* tetragonal titanium trialuminide [I4/mmm], vanadium dopant on an aluminum site, the lowest of the inequivalent sites, rich limits set by the pure elements or spontaneous vacancies, ignoring other compounds: RPBE on r²SCAN geometries (remark: not checked against measurements) V impurity formation energy in the Ti-rich limit, referenced to bulk V 0.25 eV, V impurity formation energy in the Al-rich limit, referenced to bulk V 0.77 eV
* the reaction RhCl(PF3)* → Rh(PF3)* + Cl* on Rh(100): optB88-vdW//rev-vdW-DF2 (remark: the same calculation in rev-vdW-DF2 missed its lab check) transition-state energy relative to the adsorbed reactant 0.09 eV
* beta-Ga2O3 [C2/m], Cl on O's site next to Mg on Ga's site, in its lowest form at each charge: hybrid DFT (HSE06) (remark: the supercell may bias an open shell's anisotropy; not checked against measurements) hydrostatic strain-induced shift in formation energy for charge state q = +1 at ΔV/V = -1.5%, with E_F at the valence band maximum 228 meV, hydrostatic strain-induced shift in formation energy for charge state q = +1 at ΔV/V = +1.5%, with E_F at the valence band maximum -226 meV, ΔE_form (-2% biaxial strain, (001) plane, q = +1, E_F at VBM) 331 meV, ΔE_form (+2% biaxial strain, (001) plane, q = +1, E_F at VBM) -207 meV, formation energy relative to the unstrained crystal at -1% strain under [100] uniaxial stress, charge +1, Fermi energy at the valence band edge 24 meV, formation energy relative to the unstrained crystal at +1% strain under [100] uniaxial stress, charge +1, Fermi energy at the valence band edge -21 meV
* C [Fd-3m], Sc on C's site, charge 0, spin 1/2, about Cs symmetry, nucleus: C with 4 C at 1.49 to 1.58 Å and 1 Sc at 2.45 Å, 1.49 Å from the atom with the most spin, mean of 4 alike: hybrid DFT (HSE06) A_iso(¹³C) -12.8 MHz, dipolar ¹³C hyperfine coupling constant T (A∥ = a_iso + 2T) 1.37 MHz, spin-up minus spin-down electron count in the atom's Voronoi cell 0.001 electrons, integrated s spin density inside the atomic PAW sphere -0.002 electrons, p-projected spin magnetization within the atom's PAW sphere -0.005 electrons
* free-standing (111) slab of polar orthorhombic (Pca21) HfO2 with 6 cation layers, polar axis c, with 1 × (OH⁻ added on the positive face and H⁺ added on the negative face), doped with 2 Gd for Hf and 1 O vacancy per 45 Å² cell, dopants in the middle layers: PBEsol on r²SCAN+rVV10 geometries (remark: not checked against measurements; the doped film is only metastable) dopant solution energy (bixbyite Gd2O3 consumed, monoclinic HfO2 formed) 0.230 eV per Gd
* zircon-type ZrSiO4, hydrogen-aluminum pair (H_i–Al_Si), charge -1, spin 1/2, about C1 symmetry, nucleus: Zr with 8 O at 2.17 to 2.34 Å and 1 H at 2.49 Å, with the most spin: r²SCAN on HSE06 geometries (remark: hardly checked against measurements for such a metal; this charge is never the stable one; the orbital term is left out, and may be large; the isotropic part lacks core polarization; in a test radical the isotropic part was over 25% off the all-electron value) Zr-91 spin-dipolar hyperfine constant A_dip (A∥ = A_iso + 2A_dip) 21.6 MHz
* C2H5OH adsorbed on clean IrO2(110), coverage 0.83 per nm², intact: vdW-DF2 (remark: the same calculation in r2SCAN+rVV10 missed its lab check; the thin slab distorts; at best metastable, as a reacted form is lower in r2SCAN+rVV10) ΔE_ads (negative means binding) -1.84 eV
* Sn in place of one Mo atom 2.3 Å below the Mo/Si-terminated tetragonal MoSi2(110) surface: rev-vdW-DF2 (remark: this method missed its lab check on pure metals) substitution energy E_sub (Sn from solid α-Sn, Mo to solid Mo) 4.38 eV, solute segregation energy (zero at the corresponding site 4.6 Å deep, negative where this site is more stable) -1.06 eV
* gaseous HO2, name: hydroperoxyl radical: binary-encounter-Bethe (BEB) theory on G0W0 levels//ωB97X-D3(BJ) (remark: not checked against measurements) 12 eV total electron ionisation (EI) cross-section 0.0102 Å², 15 eV total electron ionisation (EI) cross-section 0.227 Å², 20 eV total electron ionisation (EI) cross-section 0.754 Å², 30 eV total electron ionisation (EI) cross-section 1.83 Å², 50 eV total electron ionisation (EI) cross-section 2.98 Å², 70 eV total electron ionisation (EI) cross-section 3.43 Å²
* amorphous InGaO_x (In/Ga = 1/1), O atom (neighbours Ga at 1.92 Å (which has 6 O), In at 2.03 Å (4 O), In at 2.20 Å (6 O); 3.03 Å from the defect) at an O vacancy (charge 0; the missing O was bonded to 1 In and 2 Ga; nearest metals In at 1.3 Å, Ga at 1.6 Å, In at 3.5 Å, Ga at 3.5 Å and Ga at 3.5 Å): LAK on r²SCAN geometries (remark: such values missed their lab check; a learned potential made the glass; includes a lasting rearrangement of the glass) ¹⁷O quadrupolar coupling constant C_Q 5.69 MHz, electric field gradient asymmetry parameter 0.83
* antipolar orthorhombic (Pbca) ZrO2 co-doped with 3.12 cat.% Mg and 3.12 cat.% Mo, stress-free, one quasi-random Zr30MgMoO64 cell: r²SCAN+rVV10 effective coordination number of oxygen 3.4, average first-shell bond length of O 2.135 Å
* gaseous TeO2, name: tellurium dioxide: binary-encounter-Bethe (BEB) theory on G0W0 levels//ωB97X-D3(BJ) (remark: this method missed its lab check) maximum total ionisation cross section by electron impact 7.63 Å²
* Cl migration along the Σ5 (210)[001] symmetric tilt grain boundary in fcc Au: DFT (r2SCAN) (remark: this method missed its lab check) Q along [001] (formation + migration) 0.66 eV
* rhodium interstitial in amorphous Nb2O5, charge +2, mean over cells' lowest sites: DFT (r2SCAN) (remark: a learned potential made the glass) Q_B(Rh) 1.08 e, spin moment of the whole cell (N↑ − N↓) 1 Bohr magnetons
* GaF3(01-12) with one added GaF3 unit, reaction Ga* + 3 F* + 3 CH3OH(g) → Ga(OCH3)3(g) + 3 HF(g) at the added Ga atom (originally bonded to 6 F), 2.01 nm² cell: RPBE//r²SCAN+rVV10 (remark: r2SCAN+rVV10 missed its lab check on which materials etch) net reaction energy per atom removed 1.93 eV
* decomposition of Ni(CO)4* to Ni(CO)3* + CO* on CH3-covered Al/Ni-terminated NiAl(110) at 5.3 CH3/nm², 0.94 nm² cell: optB88-vdW//rev-vdW-DF2 (remark: the same calculation in rev-vdW-DF2 missed its lab check on clean surfaces' barriers; any barrier to entering the layer is left out) TS energy vs. gas-phase reactant -1.52 eV
* O3 on the methylcyclopentadienyl-modified Ir(211) slab (initial MeCp surface density 1.6 per nm²), 1.82 nm² cell: rev-vdW-DF2 (remark: this method missed its lab check on clean surfaces; includes a transfer of charge that depends on the cell, and is probably overstated; an adsorbed state may be short-lived; only a state on top of the layer, and a chemisorbed one may have been missed; it may split as it lands) binding energy to the surface (negative if bound) -0.87 eV
* gallium(III) phosphide, interstitial hydrogen, charge +1, C3v symmetry, local vibrational mode: the 2nd highest of 4, 2-fold degenerate: PBEsol at r²SCAN's lattice harmonic vibrational frequency (64-site supercell, single k-point) 422 cm^-1
* amorphous Si3N4 with 4.3 NH2 and 4.3 NH per nm², etch step (*N)SiF3 + HF(g) + HF(g) → *NH + HF(g) + SiF4(g) (HF breaking the last Si-N back bond, with a second HF as the proton's relay; once the site has reacted with 2 HF), at the Si that starts bonded to F at 1.57, F at 1.58, F at 1.59 and N at 1.68 Å, whose 1.68 Å bond breaks, 1.16 nm² cell: RPBE//r²SCAN+rVV10 (remark: not checked against measurements; a proton is already shared or passed in the adsorbed state; one patch of a glass that a learned potential made; one site of one small amorphous model; the reference surface relaxed to a lower form; the surface is metastable, as it has a lower form) E_coads (both molecules before reaction, negative when bound) -1.00 eV
* gaseous Mo(vtms)(CO)4, name: tetracarbonyl(vinyltrimethylsilane)molybdenum: ωB97M-V without VV10//ωB97X-D3(BJ) (remark: a structure keeps a stray imaginary mode) total dipole moment 5.07 D
* cubic ruthenium monosilicide [Pm-3m], under a constant hydrostatic pressure of 8 GPa, in shear on (110) along [001], other stresses relaxed, stress and strain counted from the hydrostatic state: DFT (r2SCAN) (remark: past the first instability in r2SCAN) normal strain ε_n across the shear plane at γ = 14% 2.0 %, normal strain ε_n across the shear plane at γ = 17.5% 3.2 %, normal strain ε_n across the shear plane at γ = 21% 4.5 %, normal strain ε_n across the shear plane at γ = 24.5% 5.9 %, normal strain ε_n across the shear plane at γ = 28% 7.2 %, normal strain ε_n across the shear plane at γ = 31.5% 8.5 %
* amorphous InGaO_x (In/Ga = 1/2), In atom (bonded to 5 O; 3.97 Å from the defect) at an O vacancy (charge 0; the missing O was bonded to 1 In and 2 Ga; nearest metals Ga at 1.5 Å, In at 1.5 Å, Ga at 2.5 Å, Ga at 3.3 Å and In at 3.4 Å): HSE06 on r²SCAN geometries (remark: such values missed their lab check, which had only other elements; a learned potential made the glass) indium-115 quadrupolar coupling C_Q -95 MHz
* solid Ni(C11H17O2)2 (C11H17O2 has SMILES C=CCCCCC(C(C)=O)=C(C)[O-]), molecular crystal, space group P2/c, 2 formula units per primitive cell: r²SCAN-D4//rev-vdW-DF2 (remark: the same calculation in rev-vdW-DF2 missed its lab check on differences between like compounds) electronic sublimation energy (no vibrational corrections) 184.5 kJ mol⁻¹, enthalpy of sublimation at 298 K, estimated as the static sublimation energy minus 2RT 179.6 kJ mol⁻¹, D4 dispersion contribution to the static sublimation energy 106.6 kJ mol⁻¹
* oxygen vacancy, amorphous InGaZnO4, 270 K/ps cooling: DD-PBE0 (remark: a learned potential made the glass; not checked against measurements) inter-site standard deviation of the lowest single-step vacancy migration energy, charge +2 0.27 eV